Computed values

Formula & Space group & System & Functional & Remark & Result \\
\hline
Sn$_{2}$Ti$_{2}$ZrS$_{10}$ & #12 & 2D sheet, 1L nanosheet & rVV10 & - & electron affinity 5.98 eV \\
ordered Cd$_{0.8}$Zn$_{0.2}$S$_{0.8}$Te$_{0.2}$(11$\bar{2}$0) slab & #160 & 4.1 Å slab & PET-OMAD-S+D3(BJ) (machine-learned potential) & - & surface energy 0.48 J/m² \\
Ba2LuIrO6 & Fm-3m & - & r²SCAN+rVV10 & - & density of states within about 0.4 eV of the Fermi level 0.293 states/eV per atom; spin polarisation near the Fermi level -89.06 %; largest spin moment on one atom 0.960 μB \\
W2CrS4Se2 & P3m1 & neutral S vacancy (site 3 of 4), 36-atom cell & rVV10 & - & net spin moment of the cell 0.000 μB; largest spin moment on one atom 0.859 μB \\
CuNiYLa & #38 & - & r2SCAN & - & density of states within about 0.4 eV of the Fermi level 0.795 states/eV per atom \\
Sn2SiGe4C & Pm & - & PET-OMat-S (machine-learned potential) & - & shear modulus (Hill average) 33.37 GPa; Young's modulus (Hill average) 84.58 GPa; highest zone-centre vibration of the computed cell 598.6 cm⁻¹; energy of mixing from Sn2Ge5C and Sn2Si5C in the Pm structure -13.45 meV/atom; Poisson's ratio (Hill average) 0.267; Vickers hardness (empirical estimate) 5.039 GPa \\
CrNbN & #129 & - & PBEsol & - & density of states within about 0.2 eV of the Fermi level 0.387 states/eV per atom \\
GaMnLa$_{3}$Se$_{7}$ & #173 & $\mathrm{P_{Se}}$ (site 2 of 3), 1/28 substitution & SOGGA & not the ground state; doubtful: it includes the strain energy of another functional's geometry & substitution energy 1.96 eV \\
NiPdHf$_{2}$Si$_{4}$ & #6 & - & HISS & - & density of states within about 0.4 eV of the Fermi level 0.350 states/eV per atom \\
In2Ga2BAs5 & I-4m2 & (100) surface, 4.0 Å film & PBEsol & - & ionization potential 4.69 eV \\
Sn$_{3}$Ti$_{2}$SSe$_{9}$ & #8 & 2D sheet, 1L nanosheet & r²SCAN+D3(BJ) & - & density of states within about 0.2 eV of the Fermi level 0.195 states/eV per atom \\
SnTiMg$_{2}$Cu$_{4}$S$_{2}$Te$_{6}$ & #8 & - & PET-OMat-S (machine-learned potential) & - & volume 27.2 Å³ per atom \\
Hf2TiSi2 & P4/mbm & neutral Ti-on-Hf antisite, 30-atom cell, from the pure elements & PET-OMat-S (machine-learned potential) & - & formation energy 0.24 eV \\
Ga$_{2}$AuAgSe$_{4}$ & #82 & $\mathrm{Sn_{Ga}}$ (site 1 of 2), 1/10 substitution & r2SCAN & - & lattice constant a 5.964 Å; lattice constant c 11.31 Å; mean distance from the doped site to its 4 nearest neighbours 2.695 Å; change in volume per atom 1.895 % \\
Sn$_{4}$Cu$_{2}$Ni(010) slab & #12 & 8.2 Å slab & vdW-DF2 & doubtful & density of states within about 0.2 eV of the Fermi level 0.499 states/eV per atom \\
YFe2Ga2C & P4/mmm & neutral Ga-on-Fe antisite, 24-atom cell, from the pure elements & PBEsol & - & formation energy 2.61 eV \\
cubic magnesium peroxide & - & $\mathrm{Sc_{Mg}}$, 1/16 substitution & r2SCAN & - & net spin moment of the cell 1 μB; largest spin moment on one atom 0.123 μB \\
LaCO & C2/m & (010) surface, 7.9 Å film & r2SCAN & - & surface energy 0.89 J/m² \\
CdSnCl6 & R-3 & (10-10) surface, 9.0 Å film & HSE12 & - & ionization potential 8.70 eV \\
Zr$_{3}$MgN$_{4}$ & #139 & - & r2SCAN & - & lattice constant a 4.528 Å; lattice constant c 9.110 Å \\
Rh$_{4}$WMg$_{3}$ & #139 & neutral $\mathrm{W_{Rh}}$, 32-atom host supercell, chemical potentials taken from the elemental phases & PET-OMAD-S (machine-learned potential) & - & formation energy 2.75 eV \\
InPtTh & #189 & neutral $\mathrm{Th_{In}}$, 27 atoms/cell & HSE06 & - & density of states within about 0.4 eV of the Fermi level 0.412 states/eV per atom \\
PtPdTa$_{6}$ & #200 & - & vdW-DF-cx & doubtful: the average over energy may be far from the value at the Fermi level itself, and can even change the other way & density of states within about 0.4 eV of the Fermi level 0.968 states/eV per atom \\
zinc cyanamide & #166 & neutral $\mathrm{Va_{Zn}}$, 32-atom host supercell, chemical potentials taken from the elemental phases & r2SCAN & doubtful & formation energy 4.01 eV \\